Calculated properties

Within SCAN, Co7Si (Fm-3m, no. 225) is found to have a density of states within about 0.2 eV of the Fermi level of 0.408 states/eV per atom, a spin polarisation near the Fermi level of -7.13 % and a largest spin moment on one atom of 1.695 μB. Cs3RhCl6 (R-3, no. 148) was studied in PBEsol (remark: doubtful), where its hole mass (harmonic mean over directions) equals 5.412 m_e. Within PET-OMAD-S (machine-learned potential), BeSnPSb (Cc) is found to have a lowest optical phonon at the zone centre (negative if imaginary) of 63.46 cm⁻¹. Within PBEsol, Mg4La2PtCd (Amm2, no. 38) is found to have an elastic Debye temperature of 233.8 K. Within rVV10, C4H6N4O3Se2 (P-1, no. 2) (-2.4% biaxial strain in the (100) plane, other dimensions held) is found to have an electron effective mass of 2.62 electron masses. Within DD-RSH-CAM, CaF2 (P63/mmc, no. 194) (at 12 GPa) is found to have a calculated band gap of 12.31 eV. As measured, CaF2 (Fm-3m) at ambient pressure has a band gap of 12.5 eV. A 2D form of InGa2TeSe2 (+1% uniaxial strain in its plane, at right angles to a shortest lattice vector) was studied in SCAN, where its hole mass (harmonic mean over directions) equals 0.250 m_e. Se2S (P1, no. 1) was studied in LDA, where its calculated smallest direct gap equals 1.397 eV. Within PBEsol, YRuIr (Imma, no. 74) (-2.4% biaxial strain in the (001) plane) (remark: doubtful: the average over energy may be far from the value at the Fermi level itself, and can even change the other way) is found to have a density of states within about 0.2 eV of the Fermi level of 0.937 states/eV per atom. Hf3Ta2WN6 (P3m1, no. 156) was studied in sX-LDA, where its calculated band gap equals 0.00 eV. Within BEEF-vdW, Ge4SnSe2Te3 (R3m, no. 160) is found to have an electron effective mass of 0.27 electron masses. In2HfSiO7 (Cm, no. 8) (+0.8% uniaxial strain along [001]) was studied in PET-OMAD-S (machine-learned potential), where its volume equals 13.5 Å³ per atom. Within MACE-MPA-0 (machine-learned potential), CaSc2Pt3 (P4/mmm) (-3% uniaxial strain along [001]) is found to have an energy relative to the unstrained cell of 5.369 meV/atom and a uniaxial stress, positive in tension of -2.838 GPa. ScGaGe (Cmcm, no. 63) (on the lattice of ScSiGe) was studied in r2SCAN, where its bulk modulus equals 100 GPa. Within HSE06, Sr3N2 (C2/m) is found to have a calculated smallest direct gap of 1.633 eV. Pd3Au3In2 (Pmmm, no. 47) was studied in PBEsol+DMFT, where its largest lasting moment of a d shell in the paramagnet equals 0.018 μB, its largest instantaneous moment of a d shell equals 0.667 μB and its mass enhancement of the quasiparticles equals 1.017.